First-principles data

Task: estimate the vdW-DF3-opt2 result for RbKZn2P2 (P-3m1).
Answer: heat of formation -0.47 eV per atom

Q: What does DFT-PBEsol give for AuAt (F-43m)?
A: The heat of formation is 0.05 eV per atom.

Q: What does DFT-HSE06 give for Ca<sub>2</sub>SrBa<sub>3</sub>F<sub>6</sub> (C2/m)?
A: The heat of formation is -3.00 eV per atom.

Q: What does r²SCAN+D3(BJ) give for GaPOSe<sub>2</sub>S (P1) (remark: doubtful: it includes the strain energy of another functional's geometry)?
A: The heat of formation is -0.83 eV per atom.

Q: What does r²SCAN+D3(BJ)-ATM+SOC give for Sr<sub>4</sub>TeSe<sub>3</sub> (R-3m)?
A: The heat of formation is -2.31 eV per atom.

Q: What does PET-OMat-S (machine-learned potential) give for MgSrAu2Zn2 (P-3m1)?
A: The heat of formation is -0.55 eV per atom.

Task: estimate the PET-OMAD-S (machine-learned potential) result for HgCu<sub>2</sub>SiSeTe<sub>3</sub> (Cm).
Answer: heat of formation -0.11 eV per atom

Task: estimate the SevenNet-l3i5 (machine-learned potential) result for Rh3PtGa2 (P2/m).
Answer: heat of formation -0.47 eV per atom

Q: What does r²SCAN+SOC give for Al<sub>3</sub>Ir<sub>4</sub>W (P4/mmm)?
A: The heat of formation is -0.80 eV per atom.

Task: estimate the MS-PBEl result for CaCu3B2 (P6/mmm).
Answer: heat of formation 0.20 eV per atom

Q: What does RPA@r²SCAN give for AlGa<sub>2</sub>InO<sub>6</sub> (R-3)?
A: The heat of formation is -2.28 eV per atom.

Task: estimate the WC result for NbTa<sub>2</sub>CN<sub>2</sub> (Cm) (remark: doubtful: it includes the strain energy of another functional's geometry).
Answer: heat of formation -1.01 eV per atom

Task: estimate the vdW-DF2 result for Cd<sub>3</sub>ZnBa (I4mm).
Answer: heat of formation -0.35 eV per atom

Q: What does rev-vdW-DF2 give for Sn<sub>3</sub>TeSe<sub>5</sub> (R3) (remark: doubtful: it includes the strain energy of another functional's geometry)?
A: The heat of formation is -0.28 eV per atom.

Q: What does DFT (LDA) give for Na2HOCl (P21/m) (remark: doubtful: it includes the strain energy of another functional's geometry)?
A: The heat of formation is -1.70 eV per atom.

Task: estimate the DFT (LDA) result for Zr<sub>3</sub>HfN<sub>4</sub> (Pmmm).
Answer: heat of formation -2.19 eV per atom

Task: estimate the PET-MAD-S 1.6 (machine-learned potential) result for CaCd2ZnTe4 (R3m).
Answer: heat of formation -0.81 eV per atom

Q: What does DFT (LDA) give for CsLi2Bi (Pmmn) (remark: doubtful: it includes the strain energy of another functional's geometry)?
A: The heat of formation is -0.55 eV per atom.

Q: What does DFT-HSE06 give for In<sub>2</sub>Pd (P4/mmm) (remark: doubtful: it includes the strain energy of another functional's geometry)?
A: The heat of formation is -0.50 eV per atom.

Q: What does BLYP give for Pt<sub>4</sub>Ru (I4/m) (remark: doubtful: it includes the strain energy of another functional's geometry)?
A: The heat of formation is 0.10 eV per atom.

Task: estimate the DFT-HSE06 result for GdGaO3 (C2/m).
Answer: heat of formation -2.59 eV per atom

Q: What does MACE-MPA-0 (machine-learned potential) give for Na2Hf2O5 (C2/m)?
A: The heat of formation is -2.95 eV per atom.

Q: What does r²SCAN+SOC give for Cu<sub>4</sub>RhTa (F-43m) (remark: doubtful: it includes the strain energy of another functional's geometry)?
A: The heat of formation is -0.14 eV per atom.

Task: estimate the DFT-PBEsol result for AcLu3O6 (Cm).
Answer: heat of formation -3.46 eV per atom

Task: estimate the DFT-PBEsol result for MgIn2ZrN4 (I-42m).
Answer: heat of formation -0.62 eV per atom

Task: estimate the DFT (LDA) result for Pb3SnSe2S2 (C2/m).
Answer: heat of formation -0.56 eV per atom

Q: What does DFT-r2SCAN give for NiIr<sub>2</sub>Zr (P4/mmm)?
A: The heat of formation is -0.66 eV per atom.

Task: estimate the DFT (LDA) result for massicot (lead(II) oxide).
Answer: heat of formation -1.39 eV per atom
In the lab, it shows a formation enthalpy of -218.1 kJ/mol (massicot, 298.15 K).

Task: estimate the DFT-PBEsol result for RhIrNb<sub>6</sub> (Pm-3).
Answer: heat of formation -0.36 eV per atom

Task: estimate the PET-OMAD-S+D3(BJ) (machine-learned potential) result for 2H-tin disulfide (P-3m1).
Answer: heat of formation -0.60 eV per atom
As measured, SnS2 (P-3m1) has a formation enthalpy of -167 kJ/mol (298 K).

Q: What does DFT-PBEsol give for Ti2TaNbN4 (I4/mmm)?
A: The heat of formation is -1.54 eV per atom.

Q: What does rVV10 give for Mo<sub>2</sub>WS<sub>5</sub>Te (P3m1)?
A: The heat of formation is -0.77 eV per atom.